MACE-MPA-0 (machine-learned potential) gives WC-type NbN (P-6m2) an energy relative to the P63/mmc (form 1) structure of -89.58 meV/atom.